DFT results

diamond cubic elemental silicon, substitutional palladium impurity (PdSi), charge +1, spin 1/2, about C3v symmetry, nucleus: Pd with 4 Si at 2.38 to 2.40 Å, part of the defect, 2.4 Å from the atom with the most spin / r2SCAN on HSE06 geometries / site spin magnetisation (Voronoi-cell integration): 0.176 electrons
monoclinic hafnium(IV) oxide, cobalt at an interstitial site (Coᵢ), charge +2, spin 1/2, about Ci symmetry, nucleus: Hf with 7 O at 2.05 to 2.23 Å and 1 Co at 2.53 Å, 2.53 Å from the atom with the most spin, mean of 2 alike / r2SCAN on HSE06 geometries / site spin magnetisation (Voronoi-cell integration): -0.004 electrons
β-trisilicon tetranitride, chromium-on-silicon substitution (CrSi), charge -1, spin 3/2, about Cs symmetry, nucleus: Si with 4 N at 1.68 to 1.74 Å, 3.1 Å from the atom with the most spin / DD-PBE0 on HSE06 geometries / site spin magnetisation (Voronoi-cell integration): 0.011 electrons
alpha-quartz SiO2 (P3221), interstitial O next to interstitial O, charge 0, spin 1, about C1 symmetry, nucleus: Si with 4 O at 1.60 to 1.62 Å, 2.82 Å from the atom with the most spin / hybrid DFT (HSE06) / site spin magnetisation (Voronoi-cell integration): 0.000 electrons
zinc-blende SiGe, germanium–silicon divacancy (VGe–VSi), an ordered alloy, charge -3, spin 1/2, about C1 symmetry, nucleus: Si with 3 Ge at 2.48 to 2.60 Å and 1 Si at 2.80 Å, 4.29 Å from the atom with the most spin / hybrid DFT (HSE06) (remark: sensitive to the k-mesh) / site spin magnetisation (Voronoi-cell integration): -0.011 electrons / l = 0 projected spin population in the atom's PAW sphere: -0.006 electrons / p-projected spin magnetization within the atom's PAW sphere: -0.003 electrons / d-orbital spin population in the atom's PAW sphere: 0.001 electrons
4H-carborundum (P6₃mc), silicon-vacancy pair (SiC–VC), 4H polytype, charge +1, spin 1/2, on the quasi-cubic site of C and the quasi-cubic site of C, about C1 symmetry, nucleus: Si with 3 C at 1.87 to 1.92 Å and 1 Si at 2.56 Å, 3.3 Å from the atom with the most spin / hybrid DFT (HSE06) / site spin magnetisation (Voronoi-cell integration): 0.060 electrons / l = 0 projected spin population in the atom's PAW sphere: 0.004 electrons / p-projected spin magnetization within the atom's PAW sphere: 0.015 electrons / d-orbital spin population in the atom's PAW sphere: 0.010 electrons
3C-gallium monophosphide, gallium–phosphorus divacancy (VGa–VP), charge -3, spin 1/2, about Cs symmetry, nucleus: P with 4 Ga at 2.34 to 2.42 Å, 5.77 Å from the atom with the most spin, mean of 2 alike / DD-PBE0 on HSE06 geometries / site spin magnetisation (Voronoi-cell integration): 0.034 electrons
hafnon (hafnium(IV) silicate), silicon antisite on the hafnium site (SiHf), charge +2, spin 1, about C1 symmetry, nucleus: Hf with 8 O at 2.05 to 2.56 Å, 4.07 Å from the atom with the most spin / PBEsol on HSE06 geometries (remark: a lower, rearranged state exists) / site spin magnetisation (Voronoi-cell integration): -0.009 electrons
sinoite (disilicon dinitride oxide), fluorine-vacancy pair (FO–VN), charge -1, spin 1/2, about C1 symmetry, nucleus: Si with 1 O at 1.63 Å and 3 N at 1.72 to 1.73 Å, 2.99 Å from the atom with the most spin / PBEsol on HSE06 geometries / site spin magnetisation (Voronoi-cell integration): 0.013 electrons
hafnium zirconate (Pc), carbon-on-oxygen substitution (CO), polar orthorhombic phase, Hf and Zr in alternate (001) planes, charge -1, spin 1/2, on the O site with 2 Hf and 2 Zr at a mean 2.19 Å, about C1 symmetry, nucleus: Hf with 6 O at 2.08 to 2.31 Å and 1 C at 2.23 Å, 2.23 Å from the atom with the most spin / hybrid DFT (HSE06) (remark: this charge is never the stable one) / site spin magnetisation (Voronoi-cell integration): 0.042 electrons / l = 0 projected spin population in the atom's PAW sphere: 0.002 electrons / p-projected spin magnetization within the atom's PAW sphere: 0.006 electrons / d-orbital spin population in the atom's PAW sphere: 0.029 electrons